{"compound": "InP", "space_group": "F-43m", "system": "ordered alloy with Bi on 1 of 8 P sites, neutral In8P7Bi cell of symmetry F-43m, in shear on (111) along [11-2], other stresses relaxed", "method": "r2SCAN", "ε_⊥ (normal to the slip plane) at shear strain γ = 1.4% [%]": 0.0, "ε_⊥ (normal to the slip plane) at shear strain γ = 3.5% [%]": 0.0, "ε_⊥ (normal to the slip plane) at shear strain γ = 7% [%]": 0.0, "ε_⊥ (normal to the slip plane) at shear strain γ = 10.5% [%]": 0.0, "ε_⊥ (normal to the slip plane) at shear strain γ = 14% [%]": 0.0, "ε_⊥ (normal to the slip plane) at shear strain γ = 17.5% [%]": -0.1}
{"compound": "tetragonal TiBaO3", "space_group": "P4mm, No. 99", "system": "tetragonal perovskite structure, in shear on (010) along [101], other stresses relaxed", "method": "r2SCAN", "remark": "in r2SCAN the structure is unstable, or nearly so, even before it's strained; the structure may change to another form before the highest stress", "ε_⊥ (normal to the slip plane) at shear strain γ = 15.8% [%]": 13.2, "ε_⊥ (normal to the slip plane) at shear strain γ = 17.5% [%]": 16.0, "ε_⊥ (normal to the slip plane) at shear strain γ = 19.2% [%]": 19.4, "ε_⊥ (normal to the slip plane) at shear strain γ = 21% [%]": 22.5, "ε_⊥ (normal to the slip plane) at shear strain γ = 24.5% [%]": 27.2, "ε_⊥ (normal to the slip plane) at shear strain γ = 28% [%]": 30.4}
{"compound": "hexagonal SiC", "space_group": "P63mc, No. 186", "system": "6H polytype, in shear on (0001) along [2-1-10], other stresses relaxed", "method": "r2SCAN", "ε_⊥ (normal to the slip plane) at shear strain γ = 21% [%]": 0.6, "ε_⊥ (normal to the slip plane) at shear strain γ = 24.5% [%]": 0.8, "ε_⊥ (normal to the slip plane) at shear strain γ = 28% [%]": 0.8, "ε_⊥ (normal to the slip plane) at shear strain γ = 31.5% [%]": 0.8}
{"compound": "hexagonal MoP", "space_group": "P-6m2, No. 187", "system": "WC-type structure, in shear on (10-10) along [-12-10], other stresses relaxed", "method": "r2SCAN", "ε_⊥ (normal to the slip plane) at shear strain γ = 21% [%]": 3.3, "ε_⊥ (normal to the slip plane) at shear strain γ = 22.8% [%]": 3.8, "ε_⊥ (normal to the slip plane) at shear strain γ = 24.5% [%]": 4.4}